crystal	symmetry	case	theory	remark	result
Sn3GeN2Br2	-	sheet	PBE	-	mean nearest-neighbor separation 2.308 Å; z_max − z_min of the atomic positions 8.387 Å; unit-cell edge length a 3.669 Å; b-axis length 4.696 Å; average Sn nearest-neighbor distance 2.239 Å; average Ge nearest-neighbor distance 1.975 Å
ZrGa2-type TiAl2	-	(010) surface, 6.0 Å thick	PBEsol	-	mean nearest-neighbor separation 2.721 Å; slab thickness between the outermost nuclei 4.192 Å; shortest interatomic distance 2.677 Å
PtNiGe2	P21/m	(010) surface, 3.6 Å film	PBEsol	-	mean nearest-neighbor separation 2.413 Å; slab thickness between the outermost nuclei 2.729 Å; shortest interatomic distance 2.383 Å
NiAg2Cu2Al5	Cm	(010) surface, 8.2 Å film	PBEsol	-	mean nearest-neighbor separation 2.471 Å; slab thickness between the outermost nuclei 6.399 Å; shortest interatomic distance 2.361 Å
VPtSi	F-43m, No. 216	(110) surface, 4.1 Å thick	PBEsol	-	mean nearest-neighbor separation 2.391 Å; slab thickness between the outermost nuclei 2.037 Å; shortest interatomic distance 2.372 Å
CdAl	R-3m, No. 166	(10-10) surface, 4.3 Å thick	PBEsol	-	mean nearest-neighbor separation 2.837 Å; slab thickness between the outermost nuclei 4.679 Å; shortest interatomic distance 2.801 Å
HfGe2 (hafnium digermanide)	Cmcm, No. 63	(001) surface, 3.8 Å thick	PBEsol	-	mean nearest-neighbor separation 2.621 Å; slab thickness between the outermost nuclei 2.320 Å; shortest interatomic distance 2.535 Å
MoSi2-type Au2Al	-	(001) surface, 13.1 Å thick	PBEsol	-	mean nearest-neighbor separation 2.717 Å; slab thickness between the outermost nuclei 11.54 Å; shortest interatomic distance 2.676 Å
PtNi3	C2/m	(110) surface, 8.8 Å film	PBE	-	mean nearest-neighbor separation 2.467 Å; slab thickness between the outermost nuclei 7.492 Å; shortest interatomic distance 2.417 Å
AuCuAl4	I422, No. 97	(100) surface, 9.2 Å thick	PBEsol	-	mean nearest-neighbor separation 2.508 Å; slab thickness between the outermost nuclei 7.319 Å; shortest interatomic distance 2.457 Å
MnP-type NiSi	Pnma	(100) surface, 12.8 Å film	PBEsol	-	mean nearest-neighbor separation 2.263 Å; slab thickness between the outermost nuclei 11.81 Å; shortest interatomic distance 2.221 Å
beta-copper monochloride	-	(10-10) surface, 12.9 Å thick	PBEsol	-	mean nearest-neighbor separation 2.261 Å; slab thickness between the outermost nuclei 11.03 Å; shortest interatomic distance 2.240 Å
CaCdAsBr	P-6m2, No. 187	(11-20) surface, 9.6 Å thick	PBEsol	-	mean nearest-neighbor separation 2.686 Å; slab thickness between the outermost nuclei 7.857 Å; shortest interatomic distance 2.536 Å
CaI2 (calcium diiodide)	Pnnm, No. 58	(001) surface, 13.7 Å thick	r2SCAN	-	mean nearest-neighbor separation 3.063 Å; slab thickness between the outermost nuclei 11.91 Å; shortest interatomic distance 3.011 Å
CaF2-type nickel disilicide	-	(111) surface, 6.2 Å thick	PBEsol	-	mean nearest-neighbor separation 2.305 Å; slab thickness between the outermost nuclei 4.388 Å; shortest interatomic distance 2.303 Å
BaSrPI	R3m, No. 160	(11-20) surface, 6.9 Å thick	PBEsol	-	mean nearest-neighbor separation 3.035 Å; slab thickness between the outermost nuclei 4.727 Å; shortest interatomic distance 2.848 Å
Co2NiSi6	I4/mmm, No. 139	(100) surface, 7.6 Å thick	PBE	-	mean nearest-neighbor separation 2.314 Å; slab thickness between the outermost nuclei 6.039 Å; shortest interatomic distance 2.266 Å
TiN (titanium(III) nitride)	-	(001) surface, 8.4 Å thick	PBEsol	-	mean nearest-neighbor separation 2.023 Å; slab thickness between the outermost nuclei 6.389 Å; shortest interatomic distance 1.950 Å
B2AlN3	I-4m2, No. 119	(100) surface, 5.4 Å thick	PBE	-	mean nearest-neighbor separation 1.505 Å; slab thickness between the outermost nuclei 6.705 Å; shortest interatomic distance 1.418 Å
ZrTiSi2	Pmn21	(100) surface, 5.6 Å film	PBEsol	-	mean nearest-neighbor separation 2.485 Å; slab thickness between the outermost nuclei 3.886 Å; shortest interatomic distance 2.383 Å
Ge4S4TeSe3	-	ultrathin sheet	LDA	-	mean nearest-neighbor separation 2.459 Å; z_max − z_min of the atomic positions 3.242 Å; unit-cell edge length a 6.913 Å; average distance d_avg from Se to the 3 nearest atoms 2.527 Å; average distance d_avg from Te to the 3 nearest atoms 2.763 Å
Sc3AlN4	C2/m	(010) surface, 6.2 Å film	PBEsol	-	mean nearest-neighbor separation 1.982 Å; slab thickness between the outermost nuclei 4.609 Å; shortest interatomic distance 1.886 Å
MoTe2 (molybdenum(IV) telluride)	Pa-3, No. 205	(001) surface, 6.8 Å thick	PBE	doubtful: the cells may differ in a second way, such as a distortion that only some of them made, so their differences needn't come from the stated change	mean nearest-neighbor separation 2.790 Å; slab thickness between the outermost nuclei 3.343 Å; shortest interatomic distance 2.788 Å
CoAl6	Immm, No. 71	(010) surface, 9.4 Å thick	PBE	-	mean nearest-neighbor separation 2.589 Å; slab thickness between the outermost nuclei 8.148 Å; shortest interatomic distance 2.400 Å
PbGeS3	P21/c, No. 14	ultrathin sheet, 2-layer slab	rev-vdW-DF2	-	mean nearest-neighbor separation 2.334 Å; z_max − z_min of the atomic positions 14.26 Å; average layer-to-layer distance 7.005 Å
Ag2Se (disilver selenide)	Cmcm, No. 63	(100) surface, 4.5 Å thick	LDA	-	mean nearest-neighbor separation 2.454 Å; slab thickness between the outermost nuclei 3.679 Å; shortest interatomic distance 2.437 Å
Hf2TiSnS8	Cm	sheet, 2 layers	PBE+D3(BJ)	-	mean nearest-neighbor separation 2.491 Å; z_max − z_min of the atomic positions 8.803 Å; average layer-to-layer distance 5.762 Å
SnO2 (tin(IV) oxide)	P3221, No. 154	(0001) surface, 10.4 Å thick	PBEsol	-	mean nearest-neighbor separation 1.946 Å; slab thickness between the outermost nuclei 8.211 Å; shortest interatomic distance 1.923 Å
Mo2S2SeTe	Cm, No. 8	ultrathin sheet, 2-layer slab	PBE+D3(BJ)	-	mean nearest-neighbor separation 2.478 Å; z_max − z_min of the atomic positions 9.780 Å; average layer-to-layer distance 6.323 Å
L10 AuCu	-	(110) surface, 6.1 Å thick	PBE	-	mean nearest-neighbor separation 2.706 Å; slab thickness between the outermost nuclei 4.065 Å; shortest interatomic distance 2.669 Å
CdHg2S3	P3m1, No. 156	(11-20) surface, 6.3 Å thick	PBE	-	mean nearest-neighbor separation 2.520 Å; slab thickness between the outermost nuclei 4.533 Å; shortest interatomic distance 2.489 Å
In2GaAsP2	Cc	(010) surface, 6.2 Å film	r2SCAN	-	mean nearest-neighbor separation 2.419 Å; slab thickness between the outermost nuclei 4.764 Å; shortest interatomic distance 2.318 Å